1. monoclinic Cd₃Zn₂Se₄Te in #8: Stillinger-Weber (force field) shear modulus (Hill average) 29.33 GPa, Young's modulus (Hill average) 75.23 GPa, highest zone-centre vibration of the computed cell 306.1 cm⁻¹, Poisson's ratio (Hill average) 0.282, longitudinal speed of sound in a polycrystal 4.137 km/s, transverse speed of sound in a polycrystal 2.278 km/s